VMn5Ga4(101) (P4/mmm), t_film = 11.1 Å; WC (remark: doubtful: it includes the strain energy of another functional's geometry); surface energy per unit area: 2.2 J/m2
Zr3PtPd2Zn3(10-10) (P-62m), t_film = 12.3 Å; r2SCAN; surface energy per unit area: 1.9 J/m2
KScTi2O6(001) (C2/c), t_film = 11.7 Å; r2SCAN; surface energy per unit area: 0.8 J/m2
GaO(001) (P41212), t_film = 13.5 Å; WC (remark: doubtful: it includes the strain energy of another functional's geometry); surface energy per unit area: 1.6 J/m2